DFT results

Calculations on single-layer PtSe₂ stacked on polar single-layer CuBiP₂Se₆ ((√3×√3)R30° on (1×1), polar layer strained to fit, with PtSe₂ on its Cu-free face and its dipole pointing away from that face) with rev-vdW-DF2 (remark: not checked against measurements) yield an electrostatic potential step (vacuum above minus below) of -0.422 V.
Calculations on single-layer α-In₂Se₃-structured GaInTe₃ with atomic planes Te/Ga/Te/In/Te from the bottom up (reversed form, fourfold metal above, in the cell of the polar form with fourfold metal below) with DFT (PBEsol) (remark: not checked against measurements) yield an electrostatic potential step (vacuum above minus below) of 0.745 V.